In3Ga3PAs5 in R3, neutral As monovacancy (VAs) (site 3 of 3), 24-atom cell
functional: r²SCAN
calculated gap between filled and empty levels: 0.000 eV

CrPS4 in C2/m
functional: rev-vdW-DF2
net moment: 0.5 μB per atom